First-principles data

[r2SCAN] Tl₂InTiCl₆ (space group R3̄), Pt_Ti, 1 in every 4 substituted: calculated E_LUMO − E_HOMO = 0.000 eV
[HISS] Sb₄Te₃ (space group R3̄m): calculated E_LUMO − E_HOMO = 0.038 eV
[HSE06] Ga₆AlN₇ (space group Cm), neutral V_N (site 3 of 7), 28 atoms per supercell: calculated E_LUMO − E_HOMO = 0.000 eV
[TASK] YSeO₃F (space group P2₁/c), H_O (3-fold site), 1 in every 12 substituted: calculated E_LUMO − E_HOMO = 1.035 eV
[HSE06] Ba₄PbSn₃O₁₂ (space group Im3̄m): calculated E_LUMO − E_HOMO = 1.587 eV
[GAM] stannite Cu₂HgSnSe₄: calculated E_LUMO − E_HOMO = 0.000 eV
[HSE06] Ba₃Sb₂P (space group P6̄2m), Sn_Sb, x_Sn = 25% (remark: doubtful: the run may have ended in a false, metastable or unconverged electronic or spin state): calculated E_LUMO − E_HOMO = 0.000 eV
[PBEsol] La₃MnAlS₇ (space group P6₃), Y_La, 1 in every 6 substituted (remark: not the ground state): calculated E_LUMO − E_HOMO = 0.141 eV, calculated largest spacing between adjacent energy levels near the Fermi level = 0.618 eV
[HSE06] Sn₅Ge₇ (space group P3m1): calculated E_LUMO − E_HOMO = 0.139 eV
[WC] Ge₁₁Si (space group Pm), P_Si, 1 in every 4 substituted: calculated E_LUMO − E_HOMO = 0.000 eV
[rVV10] Hf₂ZrSnSe₈ (space group P3m1), Al_Sn, 1 in every 4 substituted (remark: doubtful: the moment doesn't fit the electron count, so bands are partly filled on this k-mesh): calculated E_LUMO − E_HOMO = 0.000 eV
[PBE0] NaLaHf₂O₆ (space group Imm2), neutral Fᵢ, 30 atoms per supercell: calculated E_LUMO − E_HOMO = 3.493 eV, net spin magnetic moment per cell = 1 μB, maximum atom-resolved spin moment = 0.535 μB
[r2SCAN] LiLuNiGe (space group F4̄3m), Na_Li, 1 in every 8 substituted: calculated E_LUMO − E_HOMO = 0.654 eV
[HSE06] AgInZrTe₃ (space group P1̄), As_Te (3-fold site), 1 in every 18 substituted: calculated E_LUMO − E_HOMO = 0.000 eV
[vdW-DF2] Pb₇SnSe₈ (space group P1̄), neutral V_Se (site 3 of 4), 32 atoms per supercell: calculated E_LUMO − E_HOMO = 0.000 eV
[r2SCAN+rVV10] Sn₃Si₅Ge₈ (space group Pm), Ga_Si (site 3 of 5), 1 in every 10 substituted: calculated E_LUMO − E_HOMO = 0.000 eV